Computed values

BaTiO3 (Amm2), -1.2% biaxial strain in the (001) plane / GGA-PBEsol / energy relative to the unstrained cell 4.430 meV/atom / mean in-plane stress, positive in tension -4.440 GPa
SnPt$_{2}$S$_{6}$ (tin platinum sulfide) (P$\bar{3}$m1), -2% isotropic strain within the (0001) plane / PET-OMat-S+D3(BJ) (machine-learned potential) / energy relative to the unstrained cell 9.390 meV/atom / mean in-plane stress, positive in tension -4.074 GPa
intermetallic Be$_{4}$TiV (F$\bar{4}$3m), +1.6% isotropic strain within the (110) plane / CHGNet 0.3.0 (machine-learned potential) / energy relative to the unstrained cell 3.946 meV/atom / mean in-plane stress, positive in tension 3.724 GPa
SnGeSe2 (R-3m), +1.5% uniaxial strain along [1-100], other dimensions held / LDA / energy relative to the unstrained cell 1.873 meV/atom / uniaxial stress, positive in tension 1.631 GPa
rutile SnO$_{2}$ (P4$_{2}$/mnm), +3% (001) biaxial strain, out-of-plane dimension fixed / RPBE / energy relative to the unstrained cell 20.16 meV/atom / mean in-plane stress, positive in tension 7.923 GPa
TaTiC$_{2}$ (tantalum titanium carbide) (R$\bar{3}$m), under uniaxial strain of -1.2% in the [1$\bar{1}$00] direction / PET-OMAD-S (machine-learned potential) / energy relative to the unstrained cell 1.698 meV/atom / uniaxial stress, positive in tension -4.448 GPa
Pt4PbBi2Sb (Pmm2), +3% biaxial strain in the (001) plane / GGA-PBE (remark: doubtful) / energy relative to the unstrained cell 17.04 meV/atom
AlHf$_{2}$VO$_{8}$ (aluminum hafnium vanadium oxide) (I$\bar{4}$), +1.2% isotropic strain within the (001) plane / PET-OMat-S (machine-learned potential) / energy relative to the unstrained cell 4.112 meV/atom / mean in-plane stress, positive in tension 5.134 GPa
Sb$_{2}$SeTe$_{2}$ (R3m), +1.6% isotropic strain within the (0001) plane / PBE+D3(BJ) / energy relative to the unstrained cell 3.429 meV/atom / mean in-plane stress, positive in tension 1.155 GPa
Zn$_{2}$In$_{2}$O$_{5}$ (zinc indium oxide) (P6$_{3}$/mmc), +3% (0001) biaxial strain, out-of-plane dimension fixed / MACE-MPA-0 (machine-learned potential) / energy relative to the unstrained cell 23.90 meV/atom / mean in-plane stress, positive in tension 8.703 GPa
ordered CdS$_{0.5}$Se$_{0.5}$ (P$\bar{4}$m2), +3% isotropic strain within the (001) plane / GGA-PBEsol / energy relative to the unstrained cell 6.032 meV/atom / mean in-plane stress, positive in tension 1.251 GPa
intermetallic Fe$_{8}$Co$_{7}$Ni (P4/mmm), -1% isotropic strain within the (001) plane / EAM (force field) / energy relative to the unstrained cell 0.818 meV/atom / mean in-plane stress, positive in tension -1.146 GPa